Simulation summary

crystal & space group & functional & calculated density [g/cm3] \\
\hline
NiCoAsO$_{6}$ & P-31c, No. 163 & r2SCAN+U & 5.65 \\